Simulation summary

formula	space group	case	method	γ_surf [J/m^2]
Zn2PtO4	P21/m	(10-1) surface	r2SCAN	1.4
La4MgNi	F-43m	(210) surface, no spin	r2SCAN	0.9